compound	case	theory	remark	result
non-crystalline Si3N4 with 4.3 surface NH2 and 4.3 surface NH per square nanometer	reaction N-H* + MoCl5 → N-MoCl4* + HCl, slab cell with a surface area of 1.16 nm²	optB88-vdW//r²SCAN+rVV10	r2SCAN+rVV10 missed its lab check on barriers; includes a surface proton's move; its edge-sharing tetrahedra may be unusually reactive; one patch of a glass that a learned potential made; the slab has a lower form	activation barrier (from the adsorbed state) 1.45 eV
a-SiO2 with 4.1 OH/nm²	etch step (*O)SiF3 + H2O(g) → *OH + SiF3(OH)(g) (H2O breaking the last Si-O back bond; once the site has reacted with 1 HF), one Si at the site coordinated before the step to F at 1.56, 1.57 and 1.57 Å and O at 1.59 Å, 1.45 nm² simulation cell	rev-vdW-DF2//r²SCAN+rVV10	r2SCAN+rVV10 missed its lab check on barriers; a higher saddle may lie on the way; one patch of a glass that a learned potential made; one site of one small amorphous model; the surface is metastable, as it has a lower form	activation barrier (from the adsorbed state) 1.15 eV; transition-state energy (relative to the separated reactants) 0.39 eV; reverse barrier (from the adsorbed products) 1.03 eV